formula  space group  system  theory  remark  result  experimental value
NbMoN2  P-6m2  -  PET-MAD-S 1.6 (machine-learned potential)  without LO-TO splitting  top zone-centre optical mode 630 1/cm  -
La2FeAlO6  No. 148  -  PBEsol  -  a 5.363 Å; length of lattice vector c 13.00 Å; density ρ 7.027 g cm⁻³; mean nearest-neighbor separation 2.007 Å; minimum first-shell distance around La 2.468 Å; longest center-to-vertex distance in the La coordination polyhedron 2.896 Å  -
MgCoO2  No. 26  (001) in-plane biaxial strain of -2.25%  rigid-ion Morse (force field)  -  strain energy Es 5.650 meV atom⁻¹; average in-plane normal stress (+ tensile, − compressive) -3.535 GPa  -
ordered NiSe0.25Te0.75  No. 164  P-3m1 ordering, 25% unlike pairs  AM05  -  atomic volume 17 Å³/atom  -
fcc Ru  -  -  SevenNet-l3i5 (machine-learned potential)  -  Hill-averaged shear modulus GH 91.80 GPa; Hill Young's modulus EH 251.3 GPa; elastic modulus C11 393.6 GPa; elastic modulus C12 280.9 GPa; elastic modulus C44 127.4 GPa; ν_VRH 0.368  Ru (P63/mmc): shear modulus = 172 GPa, Young's modulus = 411.88 GPa; Ru (hcp, P63/mmc): Poisson's ratio = 0.25
VTiCN  No. 160  [1-100] axis strained by +2%, remaining dimensions unchanged  PBEsol  -  N(E) within ~0.2 eV of EF 0.429 states/eV per atom; mean Fermi speed 4.270 10⁵ m/s; strain energy Es 6.277 meV atom⁻¹; axial stress under uniaxial loading (tensile positive) 10.92 GPa  -
6H-SiC  -  (11-20) in-plane biaxial strain of +1.2%  GFN1-xTB (tight binding)  -  strain energy Es 4.562 meV atom⁻¹; average in-plane normal stress (+ tensile, − compressive) 5.300 GPa  -
NaCsGeF6  No. 216  -  PBEsol  -  formation energy -2.7 eV/atom  -